DFT results

1. CeCsO$_{2}$F in P4/mmm: r2SCAN+rVV10 volume per atom 18.4 Å³ per atom
2. GaN grown in a hydrogen ambient (10^−1 bar, 1150 °C, anion share 1) with Mg at a doping level of 10^16.5 cm⁻³ and given a post-growth anneal at 800 °C: r2SCAN (remark: hydrogen from H2 or its compound with the anion, whichever gives it the lower chemical potential) E$_{F}$(300 K) 0.230 eV
3. In$_{2}$MgO$_{2}$Cl$_{4}$ in C2/m, start: r²SCAN: G0W0@r2SCAN smallest direct energy gap from single-shot GW with r²SCAN orbitals and eigenvalues 5.60 eV, r2SCAN-based G0W0 direct–fundamental gap difference 0.03 eV
4. SnAg$_{5}$Ac$_{2}$Rb in P$\bar{6}$m2: DFT (r2SCAN) volumetric mass density 7.35 g/cm³, atomisation energy per atom 3.13 eV atom⁻¹, DOS at E$_{F}$ 0.335 per eV per atom
5. Cu$_{2}$LiP in P$\bar{3}$m1, (0001) face: DFT (r2SCAN) specific surface energy 0.40 J m⁻²
6. SnRh$_{3}$Si$_{2}$ in Cmcm: DFT (r2SCAN) volume per atom 15.7 Å³ per atom
7. ScCuBaTe$_{3}$ in Cmcm: r2SCAN+rVV10 minimum anti-site pair energy 1.87 eV
8. Al$_{2}$TeO$_{6}$ in P4$_{2}$/mnm, point defect Mg$_{Al}$: the study of a defect (r2SCAN+rVV10, against HSE06's band edges, with one trapped carrier's self-interaction removed) mid-gap defect formation energy in the most favourable chemical-potential limit 0.51 eV
9. Pb$_{3}$S$_{2}$F$_{2}$ in R$\bar{3}$m: r2SCAN+rVV10 computed direct gap E$_{g}$^dir 1.53 eV
10. C_B(0,0)–C_N(0,0)–O_N(-1,0)–Be_B(1,0) defect complex in hBN under (+0.7, +0.7)% strain: r2SCAN Berry phase and orbital centroids Stark difference dipole 4.94 D
11. KBr$_{2}$F in P$\bar{6}$m2: DFT (r2SCAN) volume per atom 31.6 Å³ per atom
12. Ga$_{4}$Pt$_{3}$LiCs in P4/mmm: DFT (PBE) net spin moment 0.00 μ_B/atom